DFT results

| formula | case | method | remark | lowest-formation-energy charge state across the whole amorphous In$_2$O$_3$ band gap [e] |
|---|---|---|---|---|
| V_O plus 2 N replacing 2 neighboring O, near the a-HfO$_2$/a-In$_2$O$_3$ heterointerface | within non-crystalline In$_2$O$_3$, 0.6 Å from interface no. 1 | r2SCAN meta-GGA | one site in one model; shallow levels aren't counted; the defect moves or rebonds away from this site | 3 |